Crystal	Symmetry	Case	Functional	Remark	Result
Ru4RhSr10O20	I4/m, no. 87	-	r2SCAN meta-GGA	-	formation energy -2.34 eV/atom
Mn2TlRb2F7	I4/mmm, no. 139	-	r2SCAN+U shifted to the HSE06 gap	-	refractive index at 589 nm (across c) 1.61; refractive index at 589 nm (along c) 1.60
TiHfAs2	P-6m2, no. 187	-	r2SCAN meta-GGA	-	interband ε2 (0.5 eV) 57; interband ε2 (0.75 eV) 45; interband ε2 (1 eV) 37; interband ε2 (1.25 eV) 33; interband ε2 (1.5 eV) 24; interband ε2 (2 eV) 15
C14H14N4O6	P-1	-	r2SCAN+rVV10	-	mean electron effective mass 2.60 m_e
CoIr	Pnma	-	r2SCAN meta-GGA	-	mean Bader charge (Co) 0.41 e; mean Bader charge (Ir) -0.41 e
CsTlNiBr4	P21/m	-	r2SCAN+U+rVV10	-	energy above hull 63 meV/atom; density 5.11 g/cm³; formation energy with spin-orbit coupling -1.089 eV/atom
W3TiTl2O12	R-3m, no. 166	-	r2SCAN shifted to the HSE06 gap	-	onset of direct absorption at 1 per μm 4.12 eV; calculated onset above band gap 0.21 eV; onset of direct absorption at 10 per μm 4.52 eV; direct absorption at 589 nm 0.00 per μm; efficiency of an ideal solar cell 0.5 μm thick by direct absorption 0.0 %
CoSbF5	C2/c, no. 15	121Sb Mössbauer parameters	r2SCAN meta-GGA	-	isomer shift against InSb (Sb) -7.54 mm/s; quadrupole coupling (Sb) 13.70 mm/s; field gradient Vzz (Sb) -31.3 ×10²¹ V/m²; field gradient's asymmetry (Sb) 0.38
Ba4TeS3	Cmmm, no. 65	-	r2SCAN+rVV10 shifted to the HSE06 gap	-	refractive index at 589 nm (along a) 2.32; refractive index at 589 nm (along b) 2.31; refractive index at 589 nm (along c) 2.33
Mn6Nb5Ti	Immm, no. 71	-	r2SCAN meta-GGA	-	states at the Fermi level per eV per atom of its element (Ti 3d) 0.16; states at the Fermi level per eV per atom of its element (Nb 4d) 0.16; states at the Fermi level per eV per atom of its element (Mn 3d) 0.34
IrPd3Ag3O8	C2/m, no. 12	193Ir Mössbauer parameters	r2SCAN meta-GGA	-	isomer shift against Ir metal (Ir) -0.31 mm/s
KNaMoF6	P-31c	-	r2SCAN+U	-	site moments (Mo) 1.12 μB
magnetoplumbite-type Al12CaO19	-	-	r2SCAN meta-GGA	-	electron mass (in the ab plane) 0.42 m_e; electron mass (along c) 0.54 m_e
InBa3Sb2O9	P-3m1, no. 164	-	r2SCAN meta-GGA	-	wavelength (dip in reflectance) 530 nm; reflectance (dip in reflectance) 5 %
Nb2Ca2O7	C2/m, no. 12	-	r2SCAN meta-GGA	-	field gradient Vzz (Ca) -1.55 ×10²¹ V/m²; field gradient's asymmetry (Ca) 0.79; quadrupole coupling size (Ca) 1.53 MHz; highest NQR line (Ca) 0.305 MHz; field gradient Vzz (Nb) 6.30 ×10²¹ V/m²; field gradient's asymmetry (Nb) 0.47
MnRbCs2Cl6	I4/mmm, no. 139	-	r2SCAN+U+rVV10	-	site moments (Mn) 3.74 μB
AgY3SiSe7	P63, no. 173	-	HSE06 hybrid DFT	-	calculated least direct gap 2.63 eV; calculated band gap with spin-orbit coupling 2.32 eV
C3H6AuIN2S	P21/c, no. 14	-	r2SCAN+rVV10 shifted to the HSE06 gap	-	refractive index at 589 nm (at 38° from c) 2.05; refractive index at 589 nm (along b) 2.14; refractive index at 589 nm (at 28° from a) 2.21
NpTl2F6	P42/mnm, no. 136	-	r2SCAN+U	-	energy above hull 51 meV/atom; density 6.08 g/cm³
La3Ru2Sn7	Cmmm	-	r2SCAN meta-GGA	-	interband ε2 (0.5 eV) 67; interband ε2 (0.75 eV) 37; interband ε2 (1 eV) 24; interband ε2 (1.25 eV) 22; interband ε2 (1.5 eV) 23; interband ε2 (2 eV) 18
Zn9Au2Y	I41/amd, no. 141	-	r2SCAN meta-GGA	-	states at the Fermi level 0.23 per eV per atom
Rh8W	I4/mmm, no. 139	-	r2SCAN meta-GGA	-	field gradient Vzz (W) -2.09 ×10²¹ V/m²; field gradient's asymmetry (W) 0.00
SiH3Te	P-1, no. 2	-	r2SCAN+rVV10	-	electron density of states mass 2.2 m_e; effective density of conduction states at 300 K 8.1e+19 per cm³; distance to the next conduction band 2.34 eV; hole mass 0.096 m_e; hole density of states mass 2.3 m_e; effective density of valence states at 300 K 8.9e+19 per cm³
AlCr	P4/nmm, no. 129	-	r2SCAN meta-GGA	With all its spins parallel, the crystal lies 138 meV per spin above this order in r2SCAN, which is far less than in the model. So its spins don't follow the model, and none of these values can be relied on	Neel temperature 1520 K; mean field temperature 2360 K; Curie Weiss temperature -2870 K; magnon bandwidth 647 meV; fastest magnon speed 180 km/s; slowest magnon speed 140 km/s
Ca3Ni7Sn2	R-3m	-	r2SCAN meta-GGA	-	permittivity at 633 nm (ε1) -6.1; permittivity at 633 nm (ε2) 14
CmCr2B6	Immm, no. 71	-	r2SCAN meta-GGA	-	electrons per atom (filled shells, Cm 6d) 2.1; band centre from the Fermi level (filled shells, Cm 6d) -4.33 eV; electrons per atom (filled shells, Cm 5f) 7.2; band centre from the Fermi level (filled shells, Cm 5f) -2.99 eV; electrons per atom (filled shells, Cr 3d) 5.1; band centre from the Fermi level (filled shells, Cr 3d) -2.91 eV
BiY5Te5	C2/m, no. 12	-	r2SCAN+rVV10	-	states at the Fermi level per eV per atom of its element (Y 4d) 0.61; states at the Fermi level per eV per atom of its element (Bi 6s) 0.003; states at the Fermi level per eV per atom of its element (Bi 6p) 0.084; states at the Fermi level per eV per atom of its element (Te 5s) 0.002; states at the Fermi level per eV per atom of its element (Te 5p) 0.060
Ga7Au4Y3	C2/m, no. 12	-	r2SCAN meta-GGA	-	mean Bader charge (Y) 1.73 e; mean Bader charge (Au) -1.37 e; mean Bader charge (Ga) 0.04 e
GaSrGe2	P-3m1, no. 164	-	r2SCAN meta-GGA	-	interband ε2 (0.5 eV) 6.2; interband ε2 (0.75 eV) 5.5; interband ε2 (1 eV) 5.2; interband ε2 (1.25 eV) 5.8; interband ε2 (1.5 eV) 12; interband ε2 (2 eV) 19
TaLaSr2O6	P21/c, no. 14	-	r2SCAN meta-GGA	-	energy above hull 5 meV/atom; cohesive energy 6.62 eV/atom; density 6.52 g/cm³; formation energy with spin-orbit coupling -3.371 eV/atom
Ag2Mg5La	Immm, no. 71	-	r2SCAN meta-GGA	-	unscreened plasma energy of free electrons 5.12 eV; least unscreened plasma energy over polarisations 4.44 eV; lowest plasmon 10.25 eV; plasmonic quality −ε1/ε2 at 633 nm 1.2; sunlight absorbed by an opaque piece 28 %; daylight through a 10 nm film 35 %
Hf4Cu2S	C2/m	-	r2SCAN meta-GGA	-	quadrupole coupling size (S) 2.09 MHz; highest NQR line (S) 1.07 MHz